PaRhP [P$\bar{6}$m2, #187], element: Rh | DFT-r2SCAN | mean screening shift of Rh 3d5/2: 0.43 eV
Rh2Al3P [P-4m2], element: Rh | DFT-r2SCAN | mean screening shift of Rh 3d5/2: 0.52 eV